Computed values

HSE06 run on TaCsBr6 (R-3, #148) finished: computed E_g (direct) = 3.04 eV, computed E_g^SOC = 2.69 eV
PBEsol run on Sr6Ge3N4 (Ccce, #68) finished: bulk elastic modulus = 44 GPa
r2SCAN+rVV10 run on Bi7Te10I (P3m1) finished: bulk elastic modulus = 28 GPa
r2SCAN run on NiCo7Fe8 (P4/mmm, #123) finished: ΔH_f = -0.2 eV atom⁻¹